BaF$_{2}$(110)/Cu$_{2}$ZnSiTe$_{4}$(110) interface | r2SCAN+rVV10 | work of separation per unit area 0.39 J/m² | shortest distance across the interface 1.99 Å | dipole-induced potential shift at the interface -2.23 eV
AgMg(110)/MgF$_{2}$(100) (rutile type) interface | r2SCAN+rVV10 (remark: this method failed a lab check: a work of adhesion's change between two substrates) | interface separation energy 0.42 J/m² | work of adhesion W$_{ad}$ (at most 2γ_metal) 0.42 J/m² | Young's contact angle 128 degrees
RbTbSe$_{2}$(10$\bar{1}$4)/BeO$_{2}$H$_{2}$(101) interface | r2SCAN+rVV10 | work of separation per unit area 0.56 J/m² | shortest distance across the interface 2.32 Å | dipole-induced potential shift at the interface 0.41 eV
Cs$_{2}$TeBr$_{6}$(111)/Bi$_{2}$Te$_{2}$Se(0001) interface | r2SCAN+rVV10 | work of separation per unit area 0.22 J/m² | shortest distance across the interface 3.77 Å | dipole-induced potential shift at the interface -0.19 eV
FeSe$_{2}$(001)/Sb$_{2}$Te$_{3}$(0001) interface | r2SCAN+rVV10 | work of separation per unit area 0.49 J/m² | shortest distance across the interface 2.63 Å | dipole-induced potential shift at the interface 0.37 eV
CoAl(110)/OsB$_{2}$(210) (ruthenium diboride type) interface | r2SCAN+rVV10 | interface separation energy 3.65 J/m² | work of adhesion W$_{ad}$ (at most 2γ_metal) 3.65 J/m² | Young's contact angle 69 degrees | vertical distance across the interface 1.31 Å
FeRh(100)/CoF$_{2}$(110) interface | r2SCAN+rVV10 (remark: this method failed a lab check: work of separation) | work of separation per unit area 1.63 J/m²
Ti$_{8}$C$_{5}$(01$\bar{1}$2)/ZrSi$_{2}$(010) interface | r2SCAN+rVV10 | work of separation per unit area 3.33 J/m² | shortest distance across the interface 1.96 Å | work function of the film minus that of the substrate -1.28 eV
Pt(001)/SrF$_{2}$(111) (fluorite type) interface | r2SCAN+rVV10 (remark: this method failed a lab check: a work of adhesion's change between two substrates) | interface separation energy 0.58 J/m² | work of adhesion W$_{ad}$ (at most 2γ_metal) 0.58 J/m² | Young's contact angle 140 degrees
F-43m GaAs(110) on P-4m2 AlGaAs2(100) [zincblende (110)], fit 3 | r2SCAN+rVV10 | work of separation per unit interface area 1.02 J/m² | minimum film–substrate interatomic distance 2.45 Å | dipole-induced energy shift at the interface 0.06 eV
F-43m BeTe(110) on R-3m KLaS2(10-14) | r2SCAN+rVV10 | work of separation per unit area 0.35 J/m² | shortest distance across the interface 2.06 Å | dipole-induced potential shift at the interface 0.83 eV
VH$_{2}$(111)/NiSb$_{2}$(010) interface | r2SCAN+rVV10 | work of separation per unit area 1.04 J/m² | shortest distance across the interface 2.14 Å | work function of the film minus that of the substrate -0.14 eV
cubic LaAlO$_{3}$(110)/BaWO$_{4}$(101) interface | r2SCAN+rVV10 | work of separation per unit area 0.83 J/m² | shortest distance across the interface 2.06 Å | dipole-induced potential shift at the interface 3.11 eV
P4/mmm TaRu(101) on R-3m KPrS2(10-14) | r2SCAN+rVV10 (remark: this method failed a lab check: work of separation) | work of separation per unit area 1.32 J/m²
HoRh(111)/Ti$_{2}$AlC(0001) interface | r2SCAN+rVV10 | work of separation per unit area 3.86 J/m² | shortest distance across the interface 2.45 Å | work function of the film minus that of the substrate -1.07 eV
Ni(111) on TiSi2(001) (C54 structure) | r2SCAN+rVV10 (remark: this method failed its lab check) | interface separation energy 4.62 J/m² | work of adhesion W$_{ad}$ (at most 2γ_metal) 4.62 J/m² | Young's contact angle 30 degrees